SbInSeTe2, neutral Te_Se center in a sheet, cell size N_atoms = 35
functional: optB88-vdW
remark: doubtful
electron affinity: 4.36 eV

hexagonal iron germanide (10-10) surface in P6/mmm, thickness t = 14.3 Å
functional: DFT-PBE
mean distance to the nearest neighbour: 2.449 Å
distance between the film's outermost nuclei: 13.00 Å
shortest distance between two atoms: 2.375 Å